Computed values

- α-GaN, W interstitial, charge +3, spin 1/2, about Cs symmetry, nucleus: N with 4 Ga at 1.94 to 2.08 Å and 1 W at 2.48 Å, 2.48 Å from the atom with the most spin: r2SCAN on HSE06 geometries quadrupole coupling eQVzz/h of ¹⁴N 0.16 MHz, net spin on the atom (in its Voronoi cell) 0.006 electrons
- β-Si<sub>3</sub>N<sub>4</sub>, nitrogen–silicon divacancy, charge +1, spin 1, on the N site with 3 Si at a mean 1.73 Å, about C1 symmetry, nucleus: N with 2 Si at 1.64 Å, 3.09 Å from the atom with the most spin: r2SCAN on HSE06 geometries quadrupole coupling eQVzz/h of ¹⁴N -1.07 MHz, net spin on the atom (in its Voronoi cell) 0.167 electrons
- h-BN, boron–nitrogen divacancy, at the measured lattice, charge -1, spin 1/2, about C2v symmetry, nucleus: N with 2 B at 1.39 to 1.40 Å, with the most spin, mean of 2 alike: DD-PBE0 on HSE06 geometries (remark: the sign means little, as η is near 1) quadrupole coupling eQVzz/h of ¹⁴N -0.86 MHz
- m-HfO<sub>2</sub>, C substitutional on O paired with a N substitutional on O, charge +2, spin 1/2, on the O site with 3 Hf at a mean 2.08 Å and the O site with 3 Hf at a mean 2.08 Å, about C1 symmetry, nucleus: N with 1 C at 1.24 Å and 3 Hf at 2.25 to 2.63 Å, part of the defect, 1.24 Å from the atom with the most spin: r2SCAN on HSE06 geometries quadrupole coupling eQVzz/h of ¹⁴N 2.11 MHz, net spin on the atom (in its Voronoi cell) 0.212 electrons
- sinoite (Si<sub>2</sub>N<sub>2</sub>O), Ge substitutional on Si, charge -1, spin 1/2, about C1 symmetry, nucleus: N with 2 Si at 1.70 Å and 1 Ge at 1.93 Å, 1.93 Å from the atom with the most spin: r2SCAN on HSE06 geometries (remark: this charge is never the stable one) quadrupole coupling eQVzz/h of ¹⁴N -2.36 MHz, net spin on the atom (in its Voronoi cell) 0.020 electrons
- wurtzite AlN (P6<sub>3</sub>mc, No. 186), Cl substitutional on N, charge +1, spin 1/2, about Cs symmetry, nucleus: N with 4 Al at 1.85 to 1.93 Å, 1.85 Å from the atom with the most spin, mean of 2 alike: r2SCAN on HSE06 geometries quadrupole coupling eQVzz/h of ¹⁴N -0.24 MHz, net spin on the atom (in its Voronoi cell) 0.057 electrons
- low quartz (SiO<sub>2</sub>), N interstitial, charge 0, spin 1/2, about C1 symmetry, nucleus: N with 1 O at 1.31 Å and 2 Si at 1.74 Å, part of the defect, 1.31 Å from the atom with the most spin: r2SCAN on HSE06 geometries quadrupole coupling eQVzz/h of ¹⁴N 3.92 MHz, net spin on the atom (in its Voronoi cell) 0.368 electrons